Calculated properties

formula, space group, case, functional, remark, result
amorphous In-Ga-O with In:Ga = 3:1, -, "108 O atoms, undefected host, quenched structure no. 5", r2SCAN, not checked against measurements; a learned potential made the glass, "initial-state O 1s BE shift vs. the overall O mean, averaged over the 19 atoms with 2 In and 1 Ga nearest neighbors -0.20 eV; initial-state O 1s BE shift vs. the overall O mean, averaged over the 5 atoms with 2 In and 2 Ga nearest neighbors 0.25 eV; mean initial-state O 1s BE shift of the 13 atoms with 3 In nearest neighbors (vs. the overall O mean) -0.43 eV; initial-state O 1s BE shift vs. the overall O mean, averaged over the 33 atoms with 3 In and 1 Ga nearest neighbors 0.16 eV; mean initial-state O 1s BE shift of the 27 atoms with 4 In nearest neighbors (vs. the overall O mean) 0.08 eV; initial-state O 1s BE shift vs. the overall O mean, averaged over the 9 atoms with 1 In and 2 Ga nearest neighbors 0.07 eV"
O vacancy near the amorphous Al2O3/amorphous SiO2 interface, -, "1.2 Å deep in a-Al2O3, measured from interface 1", HISS, one site in one model; shallow levels aren't counted; the defect moves or rebonds away from this site; includes a wider rearrangement of the stack; a lower structure may be missing, "equilibrium defect charge in the n-type limit, E_F = E_C of amorphous Al2O3 -2 e"
[Co(CH2N5)(CH3N5)(OH)(H2O)3]⁺ cation in water, -, "octahedral, singlet, ligand bound by 2 ring N, protonated at ring N; ligand, in any protonation state: 5-aminotetrazolate", B3LYP-D4/C-PCM with 12 explicit outer waters, -, average Co–N(ring) bond length 1.907 angstrom; average Co–O(hydroxide) bond length 1.868 angstrom; mean bond length ⟨Co–O_w⟩ 1.959 angstrom; number of solute–H···OH₂ hydrogen bonds to the outer waters 5; number of solute–outer water hydrogen bonds with the solute as acceptor 5
alpha-Al2O3, R-3c, "Ga on Al's site next to a vacancy of Al, charge -2, spin 1/2, about C1 symmetry, nucleus: Ga with 6 O at 1.81 to 2.19 Å, part of the defect, 4.13 Å from the atom with the most spin", PBEsol on HSE06 geometries, the isotropic part lacks core polarization, Fermi contact term for ⁶⁹Ga -7.12 MHz; dipolar hyperfine coupling T(⁶⁹Ga) (A∥ = A_iso + 2T) 0.88 MHz